DFT results

RPBE//rev-vdW-DF2 predicts that Ni(CO)3 adsorbed on the Si-terminated NiSi2(111) surface precovered with 15.6 Si atoms/nm² (simulation cell of 1.15 nm² in the surface plane) (remark: the same calculation in rev-vdW-DF2 missed its lab check on clean surfaces) has a formation energy ΔEf with respect to solid nickel and gaseous CH4, H2O and H2 of 5.94 eV.